Simulation summary

r2SCAN+rVV10 run on amorphous La2Si2O7, reaction La-O + CH3OH → La-OCH3 + H-O of one molecule with one La-O bond, at one 2.36 Å bond picked for a low transition state, with the attacked La bonded to 6 O, and the leaving O to 1 Si and 2 La at angles of 101° and 165° to the bond, in the product (remark: a learned potential made the glass; other bonds change too) finished: La(attacked)–O(leaving) distance = 2.91 Å, La···O separation of the attacked centre and the guest molecule's O = 2.34 Å, O–H distance (O from the molecule, H the transferred atom) = 1.48 Å, distance of the transferred hydrogen atom from the leaving oxygen atom = 1.03 Å